According to hybrid DFT (HSE06), CuPt-type InGaAs2 has a theoretical electronic band gap of 0.5 eV. In experiments on Ga0.5In0.5As (alloy), the band gap is 0.8 eV (polycrystal, 100 K, direct, n = 5e16 to 2.5e18 cm-3, photoconductivity).